WRhCo2 (Amm2), neutral Rh-on-W antisite (site 1 of 2), 32-atom cell
functional: HSE03
density of electronic states g(E) within roughly 0.4 eV on either side of the Fermi level: 0.469 states/eV per atom
electron spin polarization in an energy window around E_F: 5.23 %
total spin magnetic moment of the cell: 23.89 μ_B
maximum site-projected spin moment: 1.917 μ_B

MnSn4Te5 (I4), (110) surface, 6.9 Å film
functional: PBEsol+DMFT
remark: not the ground state
largest lasting magnetic moment of any d shell in the paramagnetic regime: 4.796 μ_B
largest instantaneous d-shell magnetic moment: 4.818 μ_B

rhombohedral AlLaO6Y2 (R3)
functional: GGA-PBEsol
orientationally averaged electronic relative permittivity ε_r,∞: 4.512
polarization-averaged long-wavelength refractive index: 2.124
birefringence Δn (n_e − n_o): -0.123

tetragonal Au3Ga4La2Zn (P-4m2), neutral lanthanum-on-gold antisite (La_Au) (4-fold site), 30-atom supercell
functional: HSE12
density of electronic states g(E) within roughly 0.4 eV on either side of the Fermi level: 0.328 states/eV per atom

Mo3S3SeTe2 (Cm), sheet, 2 layers
functional: vdW-DF3-opt1
remark: doubtful
E_vac − E_VBM: 4.25 eV

tetragonal Pb3SSe4Sn2 (100) surface (I4/mmm), 8.5-Å-thick slab
functional: optB88-vdW
E_vac − E_VBM: 4.63 eV

orthorhombic dipotassium peroxide (110) surface (Cmce), 4.8-Å-thick slab
functional: PBEsol+D3(BJ)
conduction band minimum below the vacuum level: 0.93 eV

Zr6AuAg (I4/mmm), (100) surface, 4.5 Å film
functional: r²SCAN
work function Φ: 3.88 eV

tetragonal AlAsIn2Sb2 (I-4m2), neutral indium interstitial (In_i), 30-atom supercell
functional: vdW-DF-C09
theoretical largest energy gap near the Fermi level: 0.231 eV
theoretical E_LUMO − E_HOMO: 0.000 eV

1T-hafnium(IV) telluride (P-3m1), aluminum atom occupying a hafnium lattice site (Al_Hf), sublattice concentration 1/9
functional: r2SCAN+rVV10
a: 3.971 Å
c lattice constant: 6.714 Å
average distance from the impurity site to the 6 nearest atoms: 2.818 Å
change in cell volume per atom: -0.810 %

orthorhombic Ag2BiNa4Sb (Amm2)
functional: HSE
formation energy from the elements: -0.39 eV/atom

tetragonal Ga2GeTe (I-42d)
functional: GLLB-SC
harmonic mean of the directional hole effective masses: 0.084 m_0

orthorhombic PbS2SeSn2 (100) surface (Cmc21), 11.3-Å-thick slab
functional: r²SCAN
E_vac − E_VBM: 4.54 eV

ilmenite-type LiNbO3 (R-3)
functional: HSE
theoretical E_g: 5.47 eV
experiment: LiNbO3 (trigonal, R3c): band gap = 4.0 eV

Ga2TeS (C2/m)
functional: DFT-LDA
remark: doubtful: it includes the strain energy of another functional's geometry
formation energy from the elements: -0.48 eV/atom

Sb3Te2 (R-3m), neutral Te vacancy, 65-atom cell, Te-rich
functional: DFT-LDA
remark: doubtful: it includes the strain energy of another functional's geometry
formation energy: 0.65 eV

HfRhSi (Pnma)
functional: r2SCAN+SOC
formation energy from the elements: -1.12 eV/atom

tetragonal Li3Ni4Sc8Zn (I4/mmm)
functional: PET-OMat-S (machine-learned potential)
incompressibility: 57 GPa

rhombohedral AuBa2Ca (11-20) surface (R3m), 8.9-Å-thick slab
functional: HISS
theoretical E_g: 0.00 eV

tetragonal BeSb2Si (110) surface (I-42d), 8.2-Å-thick slab
functional: LAK
theoretical E_g: 0.30 eV

tetragonal AsB4PSb2 (I-42m)
functional: HSE
theoretical largest energy gap near the Fermi level: 1.347 eV
theoretical E_LUMO − E_HOMO: 1.347 eV

monoclinic CoRh (C2/m)
functional: MACE-MPA-0 (machine-learned potential)
cell volume per atom: 12.9 A^3/atom

CsCl-type RhSm (110) surface, 4.8-Å-thick slab
functional: GGA-PBEsol
magnetic moment per atom: 2.77 Bohr magnetons per atom

trigonal C2Hf5N4Zr (P-3m1), neutral hafnium vacancy (V_Hf) (site 1 of 3), 36-atom cell, chemical potentials of the pure elements
functional: HSE
remark: doubtful: it includes the strain energy of another functional's geometry
formation energy: 2.18 eV